{"formula": "5-atom titanium cluster on the (111) surface of rhodium", "case": "lowest-energy structure found, unreacted with the surface", "xc": "PBEsol", "remark": "the same calculation in r2SCAN+rVV10 missed its lab check; a larger cell may hold a lower, longer shape", "binding energy per atom against isolated adatoms (positive if bound) [eV]": -0.41, "energy to detach one atom as an isolated adatom [eV]": -0.85, "energy per atom relative to the bulk metal [eV]": -0.86, "binding energy per atom against free atoms (positive if bound) [eV]": 6.68}